With rev-vdW-DF2, we obtain for TaCp adsorbed on Si-terminated TaSi2(10-12) (remark: this method missed its lab check) a ΔEf (vs. Ta(s), CH4(g), H2(g)) of 3.59 eV.
With rev-vdW-DF2, we obtain for HCHO(a) → CH2(a) + O(a) on IrAl(110)-Al/Ir (remark: not checked against measurements) an energy of reaction with all species adsorbed separately of -0.36 eV.